Computed values

When ZrHf2SSe5 [#156] (-1.5% [11-20] uniaxial strain, lateral dimensions fixed) is calculated with hybrid DFT (HSE06), the theoretical band gap is 0.9 eV.

When RbKAg2Se2 [#164] is calculated with LDA+U, the theoretical band gap is 0.0 eV.

When Ba2SrRuO6 [#148] is calculated with PBEsol+SOC (remark: not the ground state), the theoretical band gap is 0.0 eV.

We ran DFT-PBEsol on Ca3Sn2PbTe6 [#12] (biaxially strained by +1% in the (001) plane, cell otherwise fixed) and found that its theoretical band gap is 0.4 eV.

When NbRuMo4 [#35] is calculated with optB88-vdW, the theoretical band gap is 0.0 eV.

We ran hybrid DFT (HSE06) on Ag2HfZn3 [#123] (in the unit cell of Mg2HfZn3) and found that its theoretical band gap is 0.0 eV.

As measured, CrB2 (P6/mmm) has a band gap of 0 eV (a metal, no gap). We ran vdW-DF2 on AlB2-type chromium diboride [#191] and found that its theoretical band gap is 0.0 eV.

When Au2In [#227] is calculated with hybrid DFT (HSE06), the theoretical band gap is 0.0 eV.